Computed values

Formula  Symmetry  Case  Theory  Remark  Result
monoclinic lanthanum tantalate  -  -  optPBE-vdW  -  calculated widest gap near the Fermi level 3.438 eV; calculated gap between filled and empty levels 3.438 eV
orthorhombic FeCo$_{3}$Ge  Cmcm  -  DFT-r2SCAN  -  volume 11 Å³/atom
monoclinic PbSnSSe  P2$_{1}$/m  (010) surface plane, film 8.4 angstroms in thickness  DFT-r2SCAN  -  electron affinity 3.4 eV
rhombohedral Sc$_{2}$SiS  R-3m  (11-20) surface plane, film 9.2 angstroms in thickness  DFT-HSE06  doubtful: this k-mesh is coarse for a metal  work function 4.1 eV